Calculations on gaseous SiHClBr⁻ (singlet, anion of: bromochlorosilyl radical) with ωB97X-D3(BJ) yield a zero point energy (ZPE) of 0.269 eV.